Simulation summary

| compound | functional | remark | minimum adatom–Cu distance in the ground-state adsorption geometry [angstrom] | vertical adatom height in the most favourable adsorption site, referenced to the clean surface's outermost atom [angstrom] | Bader charge q in the most favorable site [e] | abs(μ$_{spin}$) on the adatom (Hirshfeld, lowest site) [Bohr magnetons] |
|---|---|---|---|---|---|---|
| individual Cu ad-atom on Cu(100) whose topmost layer has one in four atoms replaced by Ag | r2SCAN+rVV10 | the added element's arrangement is assumed | 2.34 | 1.36 | 0.00 | 0.00 |